DFT results

rev-vdW-DF2//r²SCAN+rVV10 run on Ga(NMe2)3 adsorbed on hydroxylated wurtzite ZnO(0001), with 5.6 bridging OH per nm², coverage 0.92 × 10¹⁴ cm⁻², molecular state (remark: not checked against measurements; the slab has an unscreened polarization field; counts from the monomer, though the vapour can be largely dimers; a bond of the surface opens) finished: E_slab+ads − E_slab − E_ads,free = -3.11 eV
r²SCAN+rVV10 run on M-phase (P21/c) Hf0.5Zr0.5O2 (-101) film with 8 layers of metal ions and vacuum on both sides, ordering: alternating Hf/Zr planes, biaxial strain: +3%, adsorbates: none (remark: not checked against measurements) finished: in-plane polar displacement of cations relative to anions at the film centre (magnitude) = 0.046 Å, unsigned cation–anion polar displacement along the film normal at mid-thickness = 0.000 Å
HSE06-D3(BJ)//r²SCAN+rVV10 run on H-covered GaN(0001)-2×2 with N adatoms, reaction H(g) + H* → H2(g) (abstraction by a radical) at a surface N adatom, 1.05 nm² cell (remark: not checked against measurements) finished: ΔE_ads before reaction (negative if bound) = 0.01 eV, overall reaction energy, from separated reactants to separated products = 0.43 eV, E(adsorbed products) − E(separated reactants), before desorption = 0.36 eV, energy needed to release the adsorbed product into the gas phase = 0.07 eV
PBE0-D3(BJ)//ωB97X-D3(BJ) run on the gas-phase dissociative ionization e⁻ + ZrOBr → ZrO⁺ + Br + 2 e⁻ (remark: not checked against measurements) finished: thermochemical onset at 0 K = 10.96 eV
RPBE//rev-vdW-DF2 run on cyclo[CH(SiH)CHCHCHCH]* on Si-terminated hexagonal MoSi2(10-11) (remark: the same calculation in rev-vdW-DF2 missed its lab check) finished: formation energy relative to SiH4(g), CH4(g) and H2(g) = 6.01 eV
r2SCAN run on InGaZnO4 quenched into the amorphous state at 3 K ps⁻¹, In atom (neighbours O at 2.09, 2.12, 2.15, 2.17 and 2.21 Å; nearest metal Ga at 3.00 Å; 2.11 Å from the defect) at an O vacancy (charge +1; the missing O was bonded to 1 In, 1 Ga and 2 Zn; nearest metals Ga at 1.6 Å, In at 2.1 Å, Zn at 2.5 Å, Zn at 2.5 Å and Zn at 3.7 Å) (remark: a learned potential made the glass; this form is never the stable one in HSE06) finished: local s spin magnetization inside the PAW sphere = 0.010 electrons, p-orbital spin population in the atom's PAW sphere = 0.011 electrons, spin-up minus spin-down d occupation in the atom's PAW sphere = 0.009 electrons
rev-vdW-DF2 run on HCN* dissociation to CN* + H* at the (110) surface of tungsten (remark: not checked against measurements) finished: ΔE of reaction with adsorbates at infinite separation = -0.06 eV
RPBE + a Boltzmann size-effect model run on C54 TiSi2 (Fddd), averaged over orientations, single crystal with fully diffuse surfaces, with a the shortest axis and c the longest (remark: not checked against measurements; its bulk resistivity comes from a calculation that missed its lab check) finished: square-wire resistivity at 295 K and 5 nm linewidth = 37.4 μΩ-cm, square-wire resistivity at 295 K and 10 nm linewidth = 24.7 μΩ-cm, square-wire resistivity at 295 K and 20 nm linewidth = 18.2 μΩ-cm, square-wire resistivity at 295 K and 50 nm linewidth = 14.5 μΩ-cm
harmonic transition-state theory on rev-vdW-DF2 run on reaction Ni(EtCp)2* → Ni(cyclo[C(CHCH3)CHCHCHCH])(EtCp)* + H* on Si-terminated NiSi2(111) (remark: this method missed its lab check on barriers) finished: log10 of the forward rate constant in s⁻¹ at 200 °C = 8.2, log10 of the forward rate constant in s⁻¹ at 300 °C = 9.0, log10 of the forward rate constant in s⁻¹ at 400 °C = 9.7, log10(k_rev/s⁻¹) at 300 °C, per site at unit coverages = 5.5, log10 of the probability of reaction per surface impingement from the gas at 300 °C = 0.0
ωB97M-V//ωB97X-D3(BJ) run on gaseous Rh(dmae), name: (2-dimethylaminoethoxo)rhodium (remark: a ground state's spin is unsure) finished: Rh 5s weight in the excess-electron MO of the relaxed anion = 72 %, weight of the relaxed anion's excess-electron orbital outside the span of the occupied free-atom shells = 20 %, r.m.s. radius of the attached electron's orbital in the geometry-optimised anion = 2.6 Å
ωB97X-D3(BJ) run on homogeneous gas-phase silylation step MoCl5 + SiH2Cl2 → Mo(SiHCl2)Cl4 + HCl finished: entropy of reaction at 298 K and 1 bar = -20.0 J/(mol K), ZPE contribution to the enthalpy of reaction = -4.6 kJ mol⁻¹
r²SCAN+rVV10 run on charge-compensated Ba-doped tetragonal Hf0.5Zr0.5O2 (P42/nmc) with Ba on 3.12% of cation sites and vacancies on 1.56% of O sites, in-plane lattice fixed to the polar phase's (111) plane at 0% biaxial strain, most stable orientation of this phase, one Zr16Hf15BaO63 special quasirandom structure (remark: the tetragonal cell is distorted, and is tetragonal only on average) finished: effective coordination number of Ba = 8.4, mean Ba bond length = 2.625 Å, effective coordination number of Hf = 6.6, mean Hf bond length = 2.131 Å, effective coordination number of Zr = 6.9, mean Zr bond length = 2.162 Å